## Rh4Ni5 (I4/mmm), (100) surface, 7.7 Å film
DFT-r2SCAN results
work function: 4.31 eV

## CaVF<sub>5</sub> (C2/c, no. 15), O-on-F substitution (site 3 of 3), 1/20 substitution
DFT-r2SCAN results
net spin moment of the cell: 7 μB
largest spin moment on one atom: 1.620 μB

## KAuI4 (P21/c), (001) surface, 20.3 Å film
DFT-HSE06 results
electron affinity: 4.84 eV

## Pd<sub>5</sub>Cd (C2/m, no. 12)
SevenNet-0 (machine-learned potential) results
bulk modulus: 143 GPa